Computed values

## monoclinic HfO2 (P21/c), nearest-neighbor Ca_Hf–C_O pair, charge -1, spin 1/2, on the O site with 3 Hf at a mean 2.08 Å, about C1 symmetry, nucleus: O with 1 C at 1.47 Å and 3 Hf at 2.19 to 2.23 Å, 1.47 Å from the atom with the most spin
HSE06 results
isotropic ¹⁷O hyperfine coupling a: -10.1 MHz
axial ¹⁷O hyperfine coupling b (A∥ = a + 2b): -11.3 MHz
quadrupole coupling eQVzz/h of ¹⁷O: -7.04 MHz
field-gradient asymmetry η: 0.42
net spin on the atom (in its Voronoi cell): 0.069 electrons
net s spin on the atom (in its PAW sphere): 0.001 electrons

## zircon-type ZrSiO4, nearest-neighbor H_i–Y_Zr pair, charge -1, spin 1/2, about C1 symmetry, nucleus: O with 1 Si at 1.61 Å and 2 Zr at 2.18 to 2.20 Å, 2.2 Å from the atom with the most spin
DD-PBE0 on HSE06 geometries results
remark: this charge is never the stable one; the sign means little, as η is near 1
quadrupole coupling eQVzz/h of ¹⁷O: -2.73 MHz

## hexagonal La2O3, nearest-neighbor Hf_La–Hf_La pair, charge +1, spin 1/2, about C1 symmetry, nucleus: La with 7 O at 2.38 to 3.04 Å, 3.48 Å from the atom with the most spin, mean of 2 alike
DD-PBE0 on HSE06 geometries results
remark: this charge is never the stable one; the isotropic part lacks core polarization
isotropic ¹³⁹La hyperfine coupling a: 27.6 MHz
axial ¹³⁹La hyperfine coupling b (A∥ = a + 2b): 6.06 MHz

## Al(CH3)3Cl(a) + Rh(PF3)2(a) → Rh(CH3)(PF3)2(a) + Al(CH3)2Cl(a) on a Rh(100) surface
RPBE//rev-vdW-DF2 results
remark: a ligand is bound by another atom than usual; only an estimate, as no saddle converged
activation barrier from the separately adsorbed reactants: 0.84 eV

## H-terminated Si(110) (one H per top-layer Si atom), surface Si atom (bonded to H and 3 Si; 2.0 Å below the adsorbate-free surface's top heavy atom) beside intact adsorbed RuO4, coverage 0.80 per nm²
HSE06 ΔSCF on r2SCAN+rVV10 geometries results
remark: its lab check passed, but had no case like this; at best metastable, as a reacted form is lower; a bond of the surface opens
core-level Si 2p3/2 binding energy (from the vacuum level of the adsorbate-free surface, calibrated to one measured line): 104.25 eV
core-level Si 2p3/2 binding-energy shift (relative to the substrate's own line): 0.29 eV

## amorphous InGaZnO4 of low density (5.24 g/cm³), In atom (bonded to 5 O; 2.53 Å from the defect) at an O vacancy with one H 3.9 Å away (charge -1; as H on metal; the missing O was bonded to 2 In and 1 Ga; the metals nearest to the vacant site are In at 1.6 Å, In at 2.0 Å, In at 2.9 Å, In at 3.5 Å and Ga at 3.5 Å)
r²SCAN results
remark: not checked against measurements; a learned potential made the glass; metals trap two of the electrons, and in HSE06 such forms are almost never as stable as charge +1; without the cell's charged background, about 0.2 eV higher per unit of positive charge; with the core hole its sign may differ
initial-state In 1s binding-energy shift (relative to its element's mean in the defect-free film): -0.08 eV
initial-state In 1s binding-energy shift (relative to the same atom without the defect): -0.01 eV

## reaction of HF with Si(OH)F2–OSiH3 (model compound for SiO2) that cleaves the Si–O linkage in aqueous solution, 2 further explicit waters, etchant at 1 mol/L, associative path
LC-ωPBE-D3(BJ)/SMD//B3LYP-D4 results
remark: this method missed its lab check
Gibbs energy barrier at 25 °C (largest rise from the reactants or any minimum reached first): 41.3 kJ/mol
log10 of the Eyring rate per bond in s⁻¹ (25 °C, 1 mol/L of etchant): 5.6

## an O vacancy near the interface of orthorhombic HfO2(100) on amorphous SiO2, 4.4 Å into the amorphous SiO2 from interface 1, at a site bonded to 2 Si
HISS results
remark: one site in one model; a metastable level in HSE06; the same calculation in HSE06 missed its lab check
transition level above valence band of orthorhombic HfO2 (+1/0): 4.99 eV

## wurtzite BeO (P63mc), B on Be's site, net spin 0 μB at charge +1 and 1 μB at charge 0
HISS results
remark: one charge is never the lowest (negative U); this method missed its lab check
transition level above valence band (+1/0): 8.84 eV
transition level below conduction band (+1/0): 2.00 eV

## surface reaction O3* → O2* + O* over Ir(111) in the presence of 1.9 adsorbed acac groups per nm², 1.61 nm² cell, acac: acetylacetonate
RPBE//rev-vdW-DF2 results
remark: not checked against measurements; an adsorbed state may be short-lived; it may split as it lands
reaction energy (each species adsorbed separately): -2.14 eV

## CHC(ads) → CH(ads) + C(ads) on HfSi(210) with Si termination, indexed with axes b < c < a
harmonic transition-state theory on r2SCAN+rVV10//rev-vdW-DF2 results
remark: the same calculation in rev-vdW-DF2 missed its lab check on barriers; the surface itself rearranges
log10 of the backward rate constant in s⁻¹ (300 °C, per site at unit coverages): 0.6

## 4H-SiC, vanadium incorporated on the Si sublattice complexed with P incorporated on the C sublattice, 4H polytype, charge +1, spin 1/2, on the quasi-cubic site of C and the quasi-cubic site of Si, about Cs symmetry, nucleus: V with 4 C at 1.89 to 2.40 Å, 1 P at 2.31 Å and 1 Si at 2.63 Å, part of the defect and with the most spin
HSE06 results
remark: not checked against measurements
quadrupole coupling eQVzz/h of ⁵¹V: 5.57 MHz
field-gradient asymmetry η: 0.37

## MoCp(CO)2(NO) adsorbed on Mo(321) precovered with 6.6 CO per nm², 1.67 nm² cell
rev-vdW-DF2 results
net Bader charge on the adsorbate: -3.00 e
work function change on adsorption: -0.44 eV
highest harmonic wavenumber of the adsorbate: 3185 cm-1

## m-ZrO2, nearest-neighbor Si_Zr–Al_Zr pair, charge 0, spin 1/2, about C1 symmetry, nucleus: O with 1 Si at 1.66 Å and 2 Zr at 2.21 to 2.78 Å, 2.12 Å from the atom with the most spin
DD-PBE0 on HSE06 geometries results
remark: a lower, rearranged state exists
isotropic ¹⁷O hyperfine coupling a: -69.2 MHz
axial ¹⁷O hyperfine coupling b (A∥ = a + 2b): -62.7 MHz
quadrupole coupling eQVzz/h of ¹⁷O: 5.70 MHz
net spin on the atom (in its Voronoi cell): 0.377 electrons

## h-BN (P63/mmc), nearest-neighbor C_N–C_B pair, at the measured lattice, charge +1, spin 1/2, about C2v symmetry, nucleus: B with 2 N at 1.43 Å and 1 C at 1.54 Å, 1.54 Å from the atom with the most spin, mean of 2 alike
HSE06 results
remark: in a test radical the isotropic part was over 25% off the all-electron value
principal ¹¹B hyperfine value (smallest in size): -16.3 MHz
principal ¹¹B hyperfine value (middle in size): -18.7 MHz
principal ¹¹B hyperfine value (largest in size): -21.1 MHz
core-polarization part of the isotropic ¹¹B hyperfine coupling: 0.82 MHz

## gaseous SiMe3(nPr), name: trimethyl(propyl)silane
G0W0@ωB97X-D3(BJ)//ωB97X-D3(BJ) results
binding energy of occupied level 7 (counted from the highest, with levels of like energy grouped): 13.8 eV
binding energy of occupied level 8 (counted from the highest, with levels of like energy grouped): 14.3 eV
binding energy of occupied level 9 (counted from the highest, with levels of like energy grouped): 14.7 eV
binding energy of occupied level 10 (counted from the highest, with levels of like energy grouped): 15.8 eV
binding energy of occupied level 11 (counted from the highest, with levels of like energy grouped): 19.4 eV

## the reaction Co(CO)4* → Co(CO)3* + CO* on Si-terminated CoSi2(111) precovered with 5.4 I per nm², 1.12 nm² cell
rev-vdW-DF2 results
remark: this method missed its lab check on clean surfaces' barriers; the barrier may be too high, as the path starts above the reactants' lowest state
activation barrier from the adsorbed reactant: 0.42 eV
energy of the transition state relative to the gas-phase reactant: -0.87 eV

## amorphous indium-gallium oxide (3:1 In:Ga), O atom (bonded to 4 In; 2.83 Å from the defect) at an O vacancy holding one H (charge +1; as H on metal; the missing O was bonded to 4 In; nearest metals In at 2.2 Å, In at 2.3 Å, In at 2.3 Å, In at 2.4 Å and In at 3.6 Å)
r²SCAN results
remark: not checked against measurements; a learned potential made the glass; without the cell's charged background, about 0.2 eV higher per unit of positive charge; with the core hole its sign may differ
initial-state O 1s binding-energy shift (relative to its element's mean in the defect-free film): 0.48 eV
initial-state O 1s binding-energy shift (relative to the same atom without the defect): 0.19 eV

## gas-phase protolysis Ni(CH2CHCH2)Cp + H2O2 → Ni(OOH)Cp + CH3CHCH2
transition-state theory with Eckart tunneling on r2SCAN-D4//ωB97X-D3(BJ) results
remark: the same calculation in ωB97M-V missed its lab check on rates; needs a change of spin, so may be far slower; another path, which needs no crossing of spins, may set the rate
log10 of the rate constant in cm³ molecule⁻¹ s⁻¹ (100 °C, triplet path, high-pressure limit): -22.6
log10 of the rate constant in cm³ molecule⁻¹ s⁻¹ (200 °C, triplet path, high-pressure limit): -20.6
log10 of the rate constant in cm³ molecule⁻¹ s⁻¹ (300 °C, triplet path, high-pressure limit): -19.2
log10 of the rate constant in cm³ molecule⁻¹ s⁻¹ (400 °C, triplet path, high-pressure limit): -18.3

## interstitial Ge atom in organosilicate glass (SiCOH) with one methyl per three Si atoms, charge 0, mean over cells' lowest sites
r²SCAN results
remark: this method missed its lab check; the glass is a bond-switching model
distance from Ge to its nearest atom: 1.57 Å

## α-Al2O3 (R-3c), Ga on Al's site next to interstitial Cu, charge 0, spin 1/2, about C3 symmetry, nucleus: O with 4 Al at 1.81 to 1.99 Å, 4.33 Å from the atom with the most spin, mean of 3 alike
PBEsol on HSE06 geometries results
remark: this charge is never the stable one; the sign means little, as η is near 1
quadrupole coupling eQVzz/h of ¹⁷O: -2.10 MHz

## amorphous In-Ga-Zn oxide (In:Ga:Zn = 4:2:3), Zn atom (neighbours O at 1.92, 2.01 and 2.14 Å; nearest metal Zn at 2.68 Å; 3.04 Å from the defect) with the most spin in its sphere at an O vacancy holding one H (charge 0; as H on metal; the missing O was bonded to 3 In; nearest metals In at 2.0 Å, In at 2.0 Å, In at 2.3 Å, Zn at 2.8 Å and Zn at 3.0 Å)
r²SCAN results
remark: not checked against measurements; a learned potential made the glass; it may ionize in a larger cell; the isotropic part lacks core polarization; this form is never the stable one in HSE06
isotropic ⁶⁷Zn hyperfine coupling: 532 MHz
principal ⁶⁷Zn hyperfine value (smallest in size): 521 MHz
principal ⁶⁷Zn hyperfine value (middle in size): 522 MHz
principal ⁶⁷Zn hyperfine value (largest in size): 552 MHz

## reaction Cu(P(CH3)3)(Cp)* + H* → Cu(P(CH3)3)* + CpH* on Al-terminated θ-CuAl2(001) precovered with 16.4 H per nm², 1.83 nm² cell
rev-vdW-DF2 results
remark: this method missed its lab check on clean surfaces' barriers; the barrier may be too high, as the path starts above the reactants' lowest state; the surface itself rearranges; the layer rearranges into a higher form than its reference, and a lower one may exist; may include a further rebuilding of the surface; DFT didn't follow the whole path; the clean surface's cell may differ in width; the clean surface's value is doubtful; it binds differently on the clean surface
energy of the transition state less that on the clean surface, both relative to the gas: 1.52 eV

## gas-phase ion-pair formation e⁻ + FeCpEt(CO)2 → FeCp(CO)2⁻ + C2H5⁺ + e⁻
PBE0-D3(BJ)//ωB97X-D3(BJ) results
remark: not checked against measurements; the double hybrid and the other functionals disagree
thermochemical threshold energy at 0 K: 8.57 eV